ωB97M-V//ωB97X-D3(BJ) run on gaseous Zr(OMe)4(NCMe), name: (acetonitrile)tetramethoxozirconium finished: O 2p share of the orbital emptied by vertical ionization = 79 %, H 1s share of the orbital emptied by vertical ionization = 14 %, C 2p share of the orbital emptied by vertical ionization = 5 %, root-mean-square radius of the orbital emptied by vertical ionization = 2.2 Å